DFT results

a-Al2O3 slab with 7.2 surface OH per nm², reaction OH* + AcOH → OAc* + H2O (AcOH = acetic acid), 1.11 nm² periodic slab model by r²SCAN+rVV10 (remark: this method missed its lab check on barriers; one patch of a glass that a learned potential made; the slab has a lower form) -> ΔETS (vs. separated reactants) -0.90 eV
bare W(110), reaction Hf(NMe2)4 → Hf(NMe2)3* + NMe2* (Hf(NMe2)4 = tetrakis(dimethylamido)hafnium) at a full inhibitor layer of methanethiol (bound by MeSH → CH3S* + ½ H2; 8.1 per nm²), 1.48 nm² cell by r²SCAN+rVV10 (remark: not checked against measurements; from a constrained structure, not a true saddle) -> ΔETS (vs. separated reactants) 4.66 eV, reaction barrier from the adsorbed state 5.46 eV, change in transition-state energy on inhibition, inhibited minus uninhibited, most favourable site on each surface 8.25 eV
amorphous HfO2 with 6.7 OH per nm², reaction Hf(NEtMe)4 → HfC12H32N4(H)* (in which the surface's O-H bond parts, with what it took from the surface in brackets; Hf(NEtMe)4 = tetrakis(ethylmethylamido)hafnium) at a full inhibitor layer of (dimethylamino)trimethylsilane (bound by SiMe3(NMe2) + H* → SiC3H9* + C2H7N; 2.5 per nm²), 1.19 nm² cell by HSE06-D3(BJ)//r²SCAN+rVV10 (remark: not checked against measurements; an unconfirmed saddle; one patch of a glass that a learned potential made) -> ΔETS (vs. separated reactants) -0.35 eV, reaction barrier from the adsorbed state 0.73 eV, change in transition-state energy on inhibition, inhibited minus uninhibited, most favourable site on each surface 1.40 eV
amorphous Si3N4 with 4.3 NH2 and 4.3 NH per nm², reaction Mo(cht)(CO)3 → Mo(cht)(CO)2* + CO (Mo(cht)(CO)3 = tricarbonyl(cycloheptatriene)molybdenum) at a full inhibitor layer of acetylacetone (enol) (bound by Hacac + NH2* → C5H7O2* + NH3; 3.4 per nm²), 1.16 nm² cell by r²SCAN+rVV10 (remark: not checked against measurements; from a constrained structure, not a true saddle; its edge-sharing tetrahedra may be unusually reactive; one patch of a glass that a learned potential made; the slab has a lower form) -> ΔETS (vs. separated reactants) 5.63 eV, reaction barrier from the adsorbed state 6.28 eV, change in transition-state energy on inhibition, inhibited minus uninhibited, most favourable site on each surface 5.05 eV
a-SiO2 slab with 4.1 surface OH per nm², reaction O-H* + MoO2Cl2 → O-MoO2Cl* + HCl at a full inhibitor layer of CF3COOH (bound by CF3COOH + OH* → C2O2F3* + H2O; 3.4 per nm²), 1.45 nm² periodic slab model by rev-vdW-DF2//r²SCAN+rVV10 (remark: not checked against measurements; one patch of a glass that a learned potential made; the slab has a lower form) -> ΔETS (vs. separated reactants) 1.14 eV, reaction barrier from the adsorbed state 1.49 eV, reaction energy with the products still adsorbed, referenced to the separated reactants 0.60 eV, reaction energy between isolated reactants and isolated products 0.85 eV
pristine TiN(100), reaction [C2H6N]* + Ru(PhEt)(Et-chd) → [C2H6N]Ru(PhEt)* + Et-chd (Ru(PhEt)(Et-chd) = (1-ethyl-1,4-cyclohexadiene)(ethylbenzene)ruthenium) at a full inhibitor layer of bis(dimethylamino)dimethylsilane (bound by SiMe2(NMe2)2 → SiC4H12N* + C2H6N*; 1.1 per nm²), 1.78 nm² periodic slab model by rev-vdW-DF2//r²SCAN+rVV10 (remark: not checked against measurements; from a constrained structure, not a true saddle) -> ΔETS (vs. separated reactants) 2.46 eV
m-ZrO2(-111) hydroxylated with 4.5 bridging OH nm⁻², reaction MoO2Cl2 → MoO2Cl* + Cl*, 1.33 nm² periodic slab model by HSE06-D3(BJ)//r²SCAN+rVV10 (remark: r2SCAN+rVV10 missed its lab check on barriers; other bonds change too) -> ΔETS (vs. separated reactants) -2.38 eV
bare Ru(0001), reaction Ru(tmm)(CO)3 → C7H5O3Ru* + H* (by C-H scission; Ru(tmm)(CO)3 = tricarbonyl(trimethylenemethane)ruthenium) at a full inhibitor layer of butanal (bound by butanal → C4H7O* + ½ H2; 3.8 per nm²), less one molecule per cell,, 1.57 nm² cell by rev-vdW-DF2//r²SCAN+rVV10 (remark: not checked against measurements; an unconfirmed saddle; the inhibitors move aside, over an unknown barrier) -> ΔETS (vs. separated reactants) 0.04 eV, reaction barrier from the adsorbed state 0.39 eV, change in transition-state energy on inhibition, inhibited minus uninhibited, most favourable site on each surface 3.07 eV
clean Cu(111), reaction Zr(NMe2)4 → Zr(NMe2)3* + NMe2* (Zr(NMe2)4 = tetrakis(dimethylamido)zirconium) at a full inhibitor layer of acetylacetone (enol) (bound by Hacac → C5H7O2* + ½ H2; 2.7 per nm²), 1.48 nm² periodic slab model by optB88-vdW//r²SCAN+rVV10 (remark: not checked against measurements; a higher saddle may lie on the way; from a constrained structure, not a true saddle; the inhibitors move aside, over an unknown barrier) -> ΔETS (vs. separated reactants) 0.02 eV, reaction barrier from the adsorbed state 0.92 eV, change in transition-state energy on inhibition, inhibited minus uninhibited, most favourable site on each surface 1.10 eV
amorphous MoO3 with 4.1 OH/nm² (model of the native oxide on Mo), reaction O-H* + MoCl5 → O-MoCl4* + HCl at a full inhibitor layer of 3-hexyne (bound by hexyne + H* → C6H11*; 2.7 per nm²), 1.46 nm² periodic slab model by r²SCAN+rVV10 (remark: not checked against measurements; a higher saddle may lie on the way; from a constrained structure, not a true saddle; one patch of a glass that a learned potential made; the products lie above the transition state) -> ΔETS (vs. separated reactants) -0.12 eV, change in transition-state energy on inhibition, inhibited minus uninhibited, most favourable site on each surface 0.17 eV
clean Mo(110), reaction Mo(NtBu)2(NMe2)2 → Mo(NtBu)(NMe2)2* + NtBu* (Mo(NtBu)2(NMe2)2 = bis(tert-butylimido)bis(dimethylamido)molybdenum) at a full inhibitor layer of bis(dimethylamino)dimethylsilane (bound by SiMe2(NMe2)2 → SiC6H17N2* + ½ H2; 2.0 per nm²), less one molecule per cell,, 1.54 nm² periodic slab model by optB88-vdW//r²SCAN+rVV10 (remark: not checked against measurements; an unconfirmed saddle; the inhibitors move aside, over an unknown barrier) -> ΔETS (vs. separated reactants) -1.30 eV, reaction barrier from the adsorbed state 0.19 eV, change in transition-state energy on inhibition, inhibited minus uninhibited, most favourable site on each surface 2.92 eV